Computed values

zinc tin diphosphide (ZnSnP2) (space group P-4m2), biaxially strained by -0.8% in the (001) plane / r2SCAN / out-of-plane strain ε_⊥ for the (001) orientation 0.777 %
W2Mo3C5 (space group P-6m2) / PBEsol / volume per atom 10 A^3/atom